First-principles data

Crystal & Symmetry & Case & Theory & Remark & Result \\
\hline
NiSi2 & Fm-3m & interstitial N, most stable site, N next to 2 Si and 1 Ni, N taken from NH3 with release of H2 & RPBE on rescaled r²SCAN geometries & not checked against measurements & solution energy E$_{sol}$ excluding zero-point energy 2.63 eV; energy of dissolution (r2SCAN ZPVE included) 2.24 eV \\
Ga in place of one Ru atom 0.3 Å below the Ru(10-11) surface & - & - & r²SCAN+rVV10 on rescaled rev-vdW-DF2 geometries & the same calculation in rev-vdW-DF2 missed its lab check on pure metals & formation energy of substitutional Ga at the Ru site relative to GaH$_3$(g) − 3/2 H$_2$(g) and Ru(s) -3.05 eV; segregation energy E$_{seg}$ with respect to the same type of site at a depth of 4.4 Å (negative if this site is favoured) -1.37 eV \\
sapphire (Al$_2$O$_3$) & - & N–Si defect pair (NO–SiAl), charge +1, C1 symmetry, atom: the defect's N, with 1 Si and 3 Al as neighbours & r²SCAN & - & highest local vibrational mode (LVM) frequency with only this atom allowed to move 732 cm-1; Einstein-oscillator wavenumber ν̃_E for one atom vibrating along its second-stiffest axis in an otherwise rigid lattice 595 cm-1; Einstein wavenumber along the softest principal axis (all other atoms fixed) 455 cm-1 \\
Hf$_{0.75}$Zr$_{0.25}$O$_2$:La (Pca2₁, 6.25% cation-site substitution, 1.56% of O sites vacant for charge balance) & - & zero stress, one Hf$_{23}$Zr$_7$La$_2$O$_{63}$ SQS supercell, coherent switching path through the t-phase & r²SCAN+rVV10 & not checked against measurements; the tetragonal structure is distorted & energy barrier for polarization reversal 57.8 meV per formula unit; relative energy of the reversed state (initial state = 0, dopants not redistributed) 46.3 meV per formula unit; P$_s$ = ΔP/2 along the c axis 47.5 μC cm⁻² \\
amorphous InGaZnO$_4$ surface carrying 6.9 × 10¹⁴ OH/cm² & - & band of the O-H stretch of OH bonded to Ga and Mo (one mode per cell) at the reacting site after the step O-H* + MoO2Cl2 → O-MoO2Cl* + HCl, simulation cell of 1.2 nm² & rev-vdW-DF2 & not checked against measurements; one small patch, and a learned potential made the glass; the product may have lower forms & infrared intensity per cell for polarization perpendicular to the surface 7.2 km/mol \\
a-In-Zn-O (cation ratio In:Zn = 1:3) & - & O atom (of a hydroxyl; neighbours In at 2.10 Å (which has 6 O), In at 2.20 Å (5 O), In at 2.32 Å (6 O); H at 0.973 Å; 0.97 Å from the defect) at interstitial H (charge +1; as a hydroxyl; nearest metals Zn at 2.3 Å, In at 2.5 Å, In at 2.5 Å, In at 2.7 Å and In at 2.8 Å) & LAK on r²SCAN geometries & such values missed their lab check; a learned potential made the glass & electric quadrupole coupling constant C_Q of the O-17 nucleus -6.33 MHz; EFG asymmetry parameter η 0.36 \\
gaseous IrCp(cod) & - & name: (1,5-cyclooctadiene)(cyclopentadienyl)iridium & binary-encounter-Bethe (BEB) theory on G0W0 levels//ωB97X-D3(BJ) & not checked against measurements & total EI cross section (50 eV) 41.7 Å²; total EI cross section (70 eV) 43.2 Å²; total EI cross section (100 eV) 41.5 Å²; total EI cross section (200 eV) 32.4 Å²; total EI cross section (500 eV) 18.8 Å²; total EI cross section (1000 eV) 11.3 Å² \\
non-crystalline Al$_2$O$_3$ layer over a non-crystalline SiO$_2$ underlayer & - & O atom (bonded to 3 Si at 1.70 to 1.83 Å; 4.1 Å from the defect's centre; 2.0 Å into the amorphous SiO2 from the interface) at an O vacancy (charge +2; 3.1 Å into the amorphous SiO2 from the interface) in a stack & PBEsol ΔSCF on HSE06 geometries & atoms' shifts narrowly missed their lab check; one small model of the interface; atoms move off their sites & O 1s core-level shift relative to the same atom in the defect-free structure 2.40 eV; initial-state term of ΔE$_B$(O 1s) relative to the same atom in the defect-free model 2.64 eV; final-state term of ΔE$_B$(O 1s) relative to the same atom in the defect-free model -0.24 eV \\